DFT results

Compound; Symmetry; Functional; Logarithmic mean energy of the phonons that couple in r2SCAN [meV]; London penetration depth without defects in r2SCAN [nm]; Coherence length without defects in r2SCAN [nm]; Spread of the superconducting gap over the Fermi surface in r2SCAN [%]; Product of λ and the phonons' mean square energy in r2SCAN [meV²]
Ta2Te; P4/nmm, No. 129; r2SCAN meta-GGA; 10.7; 134; 10; 41; 212